According to PET-OMAD-S (machine-learned potential), BaSr5Sn2Te8 (space group Amm2) has a formation energy of -1.4 eV/atom.
At the rVV10 level, In_Ge (next to 2 Ir and 2 Ni) in La2Ni3IrGe4 (space group Cmm2) (1 in 12) shows a density of states within about 0.4 eV of the Fermi level of 0.696 states/eV per atom.
According to DFT (LDA), Ba6Al3InO12 (space group Amm2) (remark: doubtful: it includes the strain energy of another functional's geometry) has an energy of mixing from Ba3In2O6 and Ba3Al2O6 in the I4/mmm structure of 3.910 meV/atom.
When MoC (hexagonal) is measured, the Poisson's ratio is 0.204. When MoC (phase not stated) is measured, the Debye temperature is 620 K. At the SevenNet-l3i5 (machine-learned potential) level, WC-type MoC shows an elastic constant C44 of 144.1 GPa, a Poisson's ratio (Hill average) of 0.316, a longitudinal speed of sound in a polycrystal of 8.193 km/s, a transverse speed of sound in a polycrystal of 4.253 km/s and an elastic Debye temperature of 647.4 K.
At the DFT-r2SCAN level, the (11-20) surface of Sc2CuGa3 (space group P3m1) (4.2 Å film) shows a mean distance to the nearest neighbour of 2.594 Å, a distance between the film's outermost nuclei of 2.465 Å and a shortest distance between two atoms of 2.512 Å.
At the rev-vdW-DF2 level, Sc3Ru3Ge2Si (space group P-62m) shows a density of states within about 0.4 eV of the Fermi level of 0.330 states/eV per atom.
According to DFT-HSE06, neutral V_Ta in ZrTa2 (space group Fd-3m) (24-atom cell) has a density of states within about 0.4 eV of the Fermi level of 1.138 states/eV per atom.
At the DFT-HSE06 level, VAs4 (space group C2/c) shows a calculated band gap of 0.0 eV.